Computed values

With r²SCAN, we obtain for ZrTiTa2Co2 (space group Cmme, No. 67) (2 + 2 superlattice) an atomic volume of 16 A^3/atom.
Calculations on Nb2Co3Ge (space group P63/mmc, No. 194) with MACE-MPA-0 (machine-learned potential) yield an atomic volume of 13 A^3/atom.
With PBEsol, we obtain for MoWIrCo (space group P4/mmm, No. 123) (2 + 2 superlattice) an atomic volume of 14 A^3/atom.
With r²SCAN, we obtain for PdAu (space group Pm-3m) (1 + 1 superlattice) an atomic volume of 16 A^3/atom.